DFT results

PBEsol run on BeHgS4Zn2 (R3m) finished: hole mass (harmonic mean over directions) = 0.452 m_e, shear modulus (Hill average) = 30.66 GPa, Young's modulus (Hill average) = 80.92 GPa, elastic constant C11 = 112.0 GPa, elastic constant C12 = 49.23 GPa
rMS-RPBEl run on Rh3Zn (Imm2) finished: density of states within about 0.2 eV of the Fermi level = 0.653 states/eV per atom, mean Fermi velocity = 4.356 10⁵ m/s